Calculated properties

At the HSE06-D3(BJ)//r²SCAN+rVV10 level, the etch step (*Ge)GeCl3 → *GeCl + GeCl2(g) (GeCl2 leaving; once the site has reacted with 2 HCl) on H-terminated Ge(100)-(2×1) (one H per dimer atom) (1.28 nm² surface cell) (remark: r2SCAN+rVV10 missed its lab check on barriers) shows an activation barrier of 0.88 eV and an overall barrier (largest rise from any state to a later one, desorption included) of 1.30 eV.